| Crystal | Space group | Theory | Remark | Formation energy referenced to the Pna21 phases of ZnP$_{2}$ and ZnAs$_{2}$ [meV/atom] |
|---|---|---|---|---|
| Zn4As5P3 | P1 | hybrid DFT (HSE06) | doubtful: it includes the strain energy of another functional's geometry | 18.82 |